Simulation summary

Task: estimate the DFT-HSE06 result for In_Ge (site 10 of 12) in ordered Sn0.25Ge0.75 [#8] (sublattice concentration 1/36).
Answer: density of states N(E) averaged over approximately EF ± 0.4 eV 0.091 states/eV per atom

Task: estimate the r2SCAN+D3(BJ) result for Mg2Sc2Au2AgZn [#115].
Answer: density of states N(E) averaged over approximately EF ± 0.4 eV 0.483 states/eV per atom

Task: estimate the DFT-PBEsol result for In_Mo in SrMoF6 [#148] (sublattice concentration 1/4).
Answer: density of states N(E) averaged over approximately EF ± 0.4 eV 0.383 states/eV per atom, spin polarization near the Fermi level 99.30 %, total spin magnetic moment of the cell 5 Bohr magnetons and maximum site-projected spin moment 1.001 Bohr magnetons

Task: estimate the DFT-HSE06 result for Ag substituting for Au in Nb3Au [P4/mmm] (1 in 8).
Answer: density of states N(E) averaged over approximately EF ± 0.4 eV 0.738 states/eV per atom